{"formula": "Au5 Cu8 Pd1", "sg": "Cmmm", "xc": "SevenNet-0 (machine-learned potential)", "remark": "doubtful: the cell and its end members may not have kept one structure", "mixing energy relative to Au3Cu4 and Pd3Cu4 in the I4/mmm structure [meV atom⁻¹]": -24.39}